RbZn₂AlS₄ (rubidium zinc aluminum sulfide) (space group I4̄2m) by PBEsol => lowest q = 0 optical phonon frequency ν_opt (minus sign if imaginary) 56.83 cm⁻¹, average ε∞ 5.737, orientationally averaged refractive index in the long-wavelength limit 2.395
Al₇As₅Sb₂ (space group R3m), at 3 GPa by r²SCAN => lowest q = 0 optical phonon frequency ν_opt (minus sign if imaginary) 36.34 cm⁻¹
MgHgTe₂ (magnesium mercury telluride) (space group P4̄m2), +0.5% biaxial strain in the (001) plane by HSE06 => lowest q = 0 optical phonon frequency ν_opt (minus sign if imaginary) 35.21 cm⁻¹
Mn₂InGe (manganese indium germanide) (space group I4mm) by PBEsol => lowest q = 0 optical phonon frequency ν_opt (minus sign if imaginary) 87.16 cm⁻¹